Computed values

[r2SCAN] tetragonal Ni2Ta (space group I4/mmm, tetragonal): real dielectric function ε_1(633 nm) = 22, Im(ε) at 633 nm = 21
[r2SCAN] Ra2N2H (space group C2/c): computed band gap = 0.00 eV
[r2SCAN shifted to the HSE06 gap] rhombohedral Pb3TeO6 (space group R-3, rhombohedral): direct absorption onset at α = 1 μm⁻¹ = 3.35 eV, computed absorption threshold measured from the band-gap energy = 0.19 eV, direct absorption onset at α = 10 μm⁻¹ = 3.42 eV, direct absorption coefficient at 589 nm = 0.00 per μm, ideal solar cell efficiency η (thickness L = 0.5 μm, direct absorption) = 1.8 %
[r2SCAN] orthorhombic Zn4AgPt3 (space group Pmmm, orthorhombic): plasma energy = 7.10 eV, √⟨v_F²⟩ = 10.5 ×10⁵ m/s, product of electrical resistivity ρ and carrier mean free path λ = 10.7 ×10⁻¹⁶ Ω m², smallest intraband plasma frequency = 5.93 eV, ω_p,max = 7.98 eV, best-axis ρλ = 8.52 ×10⁻¹⁶ Ω m²
[r2SCAN] orthorhombic Ga2NiY5 (space group Pbam, orthorhombic): average Y Bader charge = 1.39 e, average Ni Bader charge = -2.47 e, average Ga Bader charge = -2.23 e
[r2SCAN] cubic Cr3Ta3C (space group Fd-3m, cubic): modulus of rigidity (G) = 153 GPa, elastic modulus = 387 GPa, negative ratio of transverse to axial strain = 0.26, theoretical density = 12.6 g cm⁻³, bulk modulus under hydrostatic loading = 273 GPa, A_U = 0.01
[r2SCAN] rhombohedral Ag3AsSe3 (space group R3c, rhombohedral): average Ag Bader charge = 0.32 e, average As Bader charge = 0.53 e, average Se Bader charge = -0.50 e
[r2SCAN] hexagonal Cu2Hf (space group P6/mmm, hexagonal): first-neighbor distance r(Cu–Cu) = 2.44 Å, nearest-neighbour bond length d(Hf–Cu) = 2.83 Å